First-principles data

According to DFT (r2SCAN), the ZrTa2Al4 (301) surface (I4/mmm) has a surface energy of 2.25 J/m².
According to r²SCAN+rVV10, the simple cubic Sb (001) surface has a surface energy of 0.50 J/m².